crystal, symmetry, method, result
MoSn3S6Se2, C2/m, rev-vdW-DF2, density of states within about 0.4 eV of the Fermi level 0.525 states/eV per atom
Ta4GeP3, C2, r2SCAN+SOC, density of states within about 0.4 eV of the Fermi level 0.420 states/eV per atom
rock-salt ZrN, -, HSE12s, density of states within about 0.4 eV of the Fermi level 0.268 states/eV per atom
YLuCo2C2, Fmmm, PBEsol+SOC, "density of states within about 0.4 eV of the Fermi level 0.679 states/eV per atom; largest spin moment on one atom 0.431 μB; largest orbital moment on one atom, in size 0.013 μB"
Mo2Al, P-3m1, PBEsol, density of states within about 0.4 eV of the Fermi level 0.508 states/eV per atom; highest zone-centre vibration of the computed cell 377.1 cm⁻¹
Sc2C, Fd-3m, MS-PBEl, density of states within about 0.4 eV of the Fermi level 0.575 states/eV per atom
K4Pb2BiSb3, Cm, vdW-DF2, density of states within about 0.4 eV of the Fermi level 0.762 states/eV per atom; energy of mixing from K2PbSb2 and K2PbBi2 in the Ibam structure 0.348 meV/atom
Mn2W, I4/mmm, r2SCAN, density of states within about 0.4 eV of the Fermi level 0.787 states/eV per atom; spin polarisation near the Fermi level -40.43 %; highest zone-centre vibration of the computed cell 288.1 cm⁻¹; largest spin moment on one atom 3.075 μB